[PBE+D3(BJ)] monoclinic ZrPtS4 (zirconium platinum sulfide) in P2/m, #10: volume = 19.7 Å3/atom
[PET-OMAD-S (machine-learned potential)] trigonal HfWC (hafnium tungsten carbide) in P3m1, #156: volume = 13.8 Å3/atom
[revPBE] hexagonal intermetallic BaCu in P63/mmc, #194: mean density of states in a window of roughly ±0.2 eV centred on E_F = 0.618 states/eV per atom
[PBE] rhombohedral LiNbSe3 (lithium niobium selenide) in R-3c, #167, under 16 GPa pressure: volume = 19.2 Å3/atom
[PBE] TiAl in Pm-3m, on the lattice of TiCu: mean distance to the closest neighbouring atom = 2.671 Å, mean bond length between the Al site and its 8 nearest neighbours = 2.671 Å
[LAK] tetragonal O6PbSiTi2 in P4mm, #99: E_f = -2.53 eV atom⁻¹
[PBEsol] tetragonal Ge4PbS5 in I4/mmm, #139: E_f = -0.28 eV atom⁻¹
[LDA] rhombohedral intermetallic IrAl3 in R-3m, #166, uniaxially strained by -2.4% along [1-100] (remark: doubtful): mean Fermi velocity ⟨v_F⟩ = 6.463 10⁵ m/s